compound	space group	system	theory	remark	calculated bandgap [eV]	experiment
RhSnTe	P21/c	-1.5% biaxial strain in the (010) plane	r2SCANh	-	0.60	-
monoclinic Ta$_{6}$O	C2/m, #12	at 9 GPa	BEEF-vdW	-	0.00	-
trigonal W$_{3}$S$_{2}$Se$_{4}$	P3m1, #156	+1% uniaxial strain along [11-20]	HSE06+D3	-	1.13	-
rhombohedral Fe$_{3}$Cu$_{4}$	R3, #146	-	HSE06	-	0.00	-
tetragonal Pd$_{12}$AuGe$_{3}$	P4/mmm, #123	-	r2SCAN	-	0.00	-
orthorhombic selenium	Cmme, #67	-	rVV10	doubtful: the gap is so narrow that the bands may be crossed or inverted	0.13	Se (grey (trigonal), P3121): band gap 1.8 eV
cubic Co$_{2}$GaGe	Fm-3m, #225	+0.75% uniaxial strain along [111]	LDA	-	0.00	-
tetragonal Sr$_{2}$Pt$_{3}$AuGa$_{4}$	P-4m2, #115	on the lattice of Sr2Pt3AuSn4	r2SCAN	-	0.00	-
tetragonal Ba$_{2}$MgHgAs$_{4}$	I-4m2, #119	-	r2SCAN+rVV10	-	0.00	-
CrRuP	Pnma	-	HSE06	-	0.35	-
MoS2	P-6m2	at 2 GPa	GFN1-xTB (tight binding)	doubtful: it relaxed to a cell whose proportions differ from the given one's by over 8%	1.11	-
Sc4CoAg3	P4/mmm	-	BLYP	-	0.00	-
monoclinic C$_{8}$H$_{6}$O$_{2}$	P2$_{1}$/c, #14	-	GW (G0W0 from PBEsol)	-	5.01	-
cubic Ti$_{6}$RuBi	Pm-3, #200	at 6 GPa	HSE06	-	0.00	-
trigonal BaPbZn$_{2}$O$_{2}$S$_{2}$	P3m1, #156	-	HSE06	-	3.16	-
monoclinic Y$_{2}$CuAgSe$_{4}$	Pm, #6	-	PBEsol	-	0.92	-
tetragonal ZrNiGe$_{4}$	P4/mmm, #123	+2% biaxial strain in the (001) plane	HSE06	-	0.00	-
orthorhombic PbSnS$_{2}$	Amm2, #38	-	HSE06@PBE	-	1.03	PbSnS2 (Pnma): optical gap 1.05 eV
tetragonal CsKCu$_{2}$C$_{4}$	P4/mmm, #123	-	HSE06	-	2.93	-
orthorhombic K$_{2}$SiAsP	Ima2, #46	-2.4% uniaxial strain along [001]	r2SCAN50	-	4.06	-
tetragonal MgHfZn	P4/nmm, #129	-	HSE06	-	0.00	-
rhombohedral InBiS$_{2}$	R-3m, #166	+2.4% biaxial strain in the (0001) plane	r2SCAN	-	0.00	-
rhombohedral manganese ditelluride	R-3m, #166	-	HSE06	-	0.00	-
HfS2O6	P-3m1	-	optPBE-vdW	-	4.12	-